Computed values

formula  symmetry  system  method  VBM depth below vacuum [eV]
CO2 (carbon dioxide)  -  slab model of the (0001) surface, about 8 Å thick  DFT (PBEsol)  9.22
In2GaAl2Sb5  Imm2  (100) surface, 6.8 Å film  DFT (PBEsol)  4.71